Computed values

Formula; System; Method; Remark; Core-level Zr 3d5/2 binding energy (from the vacuum level of the adsorbate-free surface, calibrated to one measured line) [eV]
hydroxylated monoclinic ZrO2(-111), with 4.5 bridging OH per nm²; "surface Zr atom (bonded to 6 O, and to Cl of the adsorbate; 1.5 Å below the adsorbate-free surface's top heavy atom) beside intact adsorbed AlMe2Cl, coverage 0.75 per nm²"; r²SCAN ΔSCF on r²SCAN+rVV10 geometries; "its lab check passed, but had no case like this; partly dissociated, with a bond stretched by over 18%; its calibration, in a metal, may not carry over; a bond of the surface opens; less sure for a transition metal in a compound"; 186.24